## interstitial F at the Σ5 (210)[001] STGB in CaF2-type NiSi2, area per solute atom of 1.30 nm²
DFT (PBEsol) results
remark: not checked against measurements; it's nearly two separate defects in one place; the cut leaves faces that lie above the crystal's plain ones; a host atom has crossed to the other face
ΔW_sep per solute atom (Rice-Wang), as-cleaved solute site, negative for embrittlement: -0.84 eV

## zirconium at the coincidence boundary joining the (110) planes of molybdenum and body-centred cubic tantalum, solute coverage 1 atom per 0.63 nm², 9:8 coincidence cell, 19.5° rotation, Ta strained 1.1% and 1.1%
r2SCAN meta-GGA results
remark: this method missed its lab check; an idealized interface, with no sites tried inside the Ta; an atom of the conductor has entered the other material
Rice-Wang change in work of separation per solute atom, solute on the Mo fracture surface (negative if embrittling): -1.14 eV
segregation-induced change in ideal work of fracture per unit area, solute ending up on the Mo fracture surface: -0.29 J/m^2